| Compound | Symmetry | System | Theory | Remark | Result |
|---|---|---|---|---|---|
| Cu4Ge2SeS5 | #1 | - | SevenNet-0+D3(BJ) (machine-learned potential) | - | G_Hill 17.64 GPa; Hill Young's modulus EH 49.19 GPa; highest Γ-point phonon frequency of the simulation cell 364.6 1/cm; formation energy referenced to the Cc phases of Cu2GeSe3 and Cu2GeS3 7.517 meV per atom; Poisson's ratio (Hill) 0.394; vL (polycrystal) 4.593 km/s |
| Ge3Si7C2 | P3m1 | - | HISS | - | near-Fermi-level density of states (DOS, window half-width ≈ 0.4 eV) 0.031 states/eV per atom |
| Ti2InGa | P4/mmm | - | HISS | - | near-Fermi-level density of states (DOS, window half-width ≈ 0.4 eV) 0.459 states/eV per atom |
| InGa4N5 | Imm2 | neutral Ga vacancy (site 2 of 2), 30-atom cell | r2SCAN meta-GGA | - | average outward displacement of the defect's nearest neighbors 0.230 Å; maximum change in position of a host atom 0.310 Å |
| RbLi2InCl6 | #148 | (11-20) surface plane, 9.6 Å slab | HSE06 hybrid DFT | - | surface formation energy 0.16 J/m² |
| TiHf2NbC4 | R3m | (11-20) surface, 4.8 Å film | HSE06 hybrid DFT | - | work function 3.83 eV |
| AgCuTl2Cl6 | #139 | neutral Va_{Cl} center (site 2 of 2), 30 atoms/cell | DFT (PBEsol) | - | near-Fermi-level density of states (DOS, window half-width ≈ 0.4 eV) 0.281 states/eV per atom |
| FrMnBr3 | #194 | (10-10) surface plane, 19.8 Å slab | DFT (PBEsol) | not the ground state | surface formation energy 0.10 J/m² |